Calculated properties

With r²SCAN+rVV10, we obtain for PtRb2Te2 (Immm, orthorhombic) a K0 of 27 GPa.

Calculations on AgAl4Cu3Te8 (P1, triclinic) with r²SCAN+rVV10 yield a volume per atom of 28 Å^3/atom.

With HSE06 hybrid DFT, we obtain for BaNd2CoO5 (Immm) (remark: 4f moments left out) a magnetization M of 0.0 μ_B/atom.

Calculations on S4Y2Zn (Pnma, orthorhombic) with HSE06 hybrid DFT yield a calculated band gap of 3.4 eV.

With r²SCAN+rVV10, we obtain for HgSSeZn (R3m, rhombohedral) a mass density of 6.55 g/cm3, an E_hull (compound itself excluded from the hull) of 84 meV/atom and a cohesive energy per atom of 2.58 eV/atom.

With r2SCAN meta-GGA, we obtain for Ag8Ga(BC4N4)7(CN)4 (R3) (no spin) a volume per atom of 19 Å^3/atom.

With r2SCAN meta-GGA, we obtain for the (210) surface plane of GeMg2N4Si (Pmn2_1, orthorhombic) a surface formation energy of 1.8 J/m^2.

Calculations on ScWO4 (P-1) with r²SCAN+U (remark: the magnetic order is undecided) yield a maximum magnetic moment on an individual atom of 0.40 μB, a saturation magnetization of 0.17 T and an energetic preference for ferromagnetism over the lowest-lying alternative ordering of 0.0 meV per magnetic atom.

With r²SCAN+rVV10, we obtain for AgCa3Cu (P2_1/m, monoclinic) a mass density of 3.53 g/cm3, an E_hull (compound itself excluded from the hull) of 13 meV/atom, a cohesive energy per atom of 2.94 eV/atom and a DOS at the Fermi level of 0.62 per eV per atom.

With r2SCAN meta-GGA, we obtain for B2PTa5 (I4/mcm, tetragonal) a volume per atom of 14 Å^3/atom.

Calculations on α-LiMgP with evGW0 from r²SCAN yield a minimum vertical QP gap in eigenvalue-only self-consistent GW with fixed W (evGW0) of 3.96 eV.

With r2SCAN meta-GGA, we obtain for interstitial C in Ti5Ge4 (Pnma) a binding energy of an extra carbon atom to the host lattice of -1.32 eV, a V(host + one C atom) − V(host) of 5.4 Å3 and a difference in total cell magnetic moment (with minus without one interstitial C atom) of 0.00 μB.

Calculations on LaPtZr (P4/nmm, tetragonal) with r2SCAN meta-GGA yield a calculated band gap of 0.0 eV.

Calculations on AuCs3Ge4 (Pmmn, orthorhombic) with r2SCAN meta-GGA yield a magnetization M of 0.0 μ_B/atom.

With r2SCAN meta-GGA, we obtain for B2C6Ca (Fmm2, orthorhombic) a ΔEf of -0.2 eV/atom.

Calculations on CdCu2S2SnTe2 (Fmm2, orthorhombic) with r2SCAN meta-GGA yield a ΔEf of -0.4 eV/atom.

With the study of a defect (r²SCAN+rVV10, against HSE06's band edges), we obtain for vanadium incorporated on the Sb sublattice in S3Sb8Se9 (P-1, triclinic) a ΔHf of the defect at EF = E_VBM + Eg/2 in its most favorable growth limit of 1.30 eV.

With HSE06 hybrid DFT, we obtain for Ba2OTe (P4/nmm, tetragonal) a ΔEf of -2.3 eV/atom.

With r2SCAN meta-GGA, we obtain for the (101) surface plane of PTiV (Pnma, orthorhombic) a surface formation energy of 2.4 J/m^2.

Calculations on Nb13Ti3 (Amm2, orthorhombic) with r2SCAN meta-GGA yield a volume per atom of 18 Å^3/atom.

Calculations on Ge2HfMn (Pbam, orthorhombic) with r2SCAN meta-GGA yield a ΔEf of -0.5 eV/atom.

Calculations on CdC4N2H4Cl2 (C2/m, monoclinic) with r²SCAN+rVV10 yield a K0 of 24 GPa.

Calculations on AgGaSeTe (Cc, monoclinic) with HSE06 hybrid DFT yield a calculated minimum direct energy gap of 1.30 eV.

With r2SCAN meta-GGA, we obtain for Ba7LiO32W8 (I-4, tetragonal) (remark: the magnetic order is undecided) a maximum magnetic moment on an individual atom of 0.07 μB, a saturation magnetization of 0.01 T, a magnitude of the spin polarization at the Fermi level of 90 % and an energetic preference for ferromagnetism over the lowest-lying alternative ordering of 2 meV per magnetic atom.